Simulation summary

Task: estimate the GGA-PBEsol result for rhombohedral AuBa$_{2}$ (R-3m, rhombohedral).
Answer: elastic constant C13 7.44 GPa, elastic constant C33 13.75 GPa, elastic constant C44 4.86 GPa, Drude plasma energy (mean over directions) 3.009 eV, Drude plasma energy (in the basal plane) 2.934 eV and Drude plasma energy (along c) 3.154 eV